DFT results

* bare Ir(111) surface, ordered monolayer of the phosphonic acid C8H19O3P (R-PO(OH)2 → RPO3* + H2, R = octyl), Γ = 3.93 molecules nm⁻², 1/cell: BEEF-vdW on rev-vdW-DF2 geometries (remark: not checked against measurements) substrate workfunction (WF) before SAM deposition 5.71 eV
* bare Al(111) surface, ordered monolayer of the phosphonic acid C6H7O3P (R-PO(OH)2 → RPO3* + H2, R = phenyl), Γ = 3.63 molecules nm⁻², 1/cell: r2SCAN+rVV10 on rev-vdW-DF2 geometries (remark: not checked against measurements) substrate workfunction (WF) before SAM deposition 4.17 eV
* bare Ni(111) surface, ordered monolayer of the phosphonic acid C12H27O3P (R-PO(OH)2 → RPO3* + H2, R = dodecyl), Γ = 3.21 molecules nm⁻², 1/cell: optB88-vdW on rev-vdW-DF2 geometries (remark: not checked against measurements; noisy by about 0.05 eV) substrate workfunction (WF) before SAM deposition 5.38 eV
* pristine RuO2(110), ordered monolayer of the carboxylic acid C13H26O2 (R-COOH → RCOO* + H*, R = dodecyl, H* on a surface anion), Γ = 2.55 molecules nm⁻², 1/cell: optB88-vdW on rev-vdW-DF2 geometries (remark: not checked against measurements; r2SCAN+rVV10's magnetism here may be an artefact; noisy by about 0.05 eV) substrate workfunction (WF) before SAM deposition 5.75 eV
* bare Rh(111) surface, ordered monolayer of the carboxylic acid C13H10O2 (R-COOH → RCOO* + ½ H2, R = biphenyl-4-yl), Γ = 4.02 molecules nm⁻², 2/cell: optB88-vdW on rev-vdW-DF2 geometries (remark: not checked against measurements; noisy by about 0.05 eV) substrate workfunction (WF) before SAM deposition 5.45 eV
* bare θ-TaN(0001), ending in Ta, ordered monolayer of the carboxylic acid C19H38O2 (R-COOH → RCOO* + ½ H2, R = octadecyl), Γ = 5.38 molecules nm⁻², 2/cell: rev-vdW-DF2 (remark: not checked against measurements) substrate workfunction (WF) before SAM deposition 5.27 eV
* bare Au(111), ordered monolayer of the sulfonic acid C4H10O3S (R-SO3H → RSO3* + ½ H2, R = butyl), 4.58 molecules per nm², 1 per cell: optB88-vdW on rev-vdW-DF2 geometries (remark: not checked against measurements; noisy by about 0.05 eV; without the herringbone reconstruction) substrate workfunction (WF) before SAM deposition 5.46 eV
* bare Mo(110) surface, ordered monolayer of the carboxylic acid C8H8O2 (R-COOH → RCOO* + ½ H2, R = benzyl), Γ = 4.09 molecules nm⁻², 2/cell: r2SCAN+rVV10 on rev-vdW-DF2 geometries (remark: not checked against measurements) substrate workfunction (WF) before SAM deposition 4.77 eV